DFT results

[HSE] Se1 Sn2 Te1, two-dimensional (2D) nanosheet: E_vac − E_VBM = 4.2 eV
[GGA-PBE] Mn1 Pb4 Re1 Sr2 in #119: total magnetic moment per atom = 0.5 μ_B/atom
[PBEsol+D3] Ga5 In1 P6 in #146: conduction-band effective mass = 0.16 m_e
[GGA-PBEsol] ScP (scandium phosphide) in #194, on the lattice of TiP (remark: without LO-TO splitting): ω_max(Γ) = 456 1/cm